{"formula": "Si(100)-(2×1), with one H on each dimer atom, after adding 2.5 HCl per nm²", "case": "one impact of a neutral 25 eV Ar atom, incident along the normal, on a line that passes 0.89 Å from H 0.8 Å below the top and 0.40 Å from Si 2.1 Å below the top, slab at 0 K, depths below the host's highest atom, negative above it", "xc": "r²SCAN molecular dynamics", "remark": "one trajectory, not a mean", "E_kin of the slab at 35.1 fs [eV]": 9.68, "E_kin of the slab at 56.8 fs [eV]": 15.38, "E_kin of the slab at 131.9 fs [eV]": 5.74, "E_kin of the slab at 209.3 fs [eV]": 8.13, "E_kin of the slab at 296.5 fs [eV]": 7.15, "E_kin of the slab at 353.7 fs [eV]": 7.94}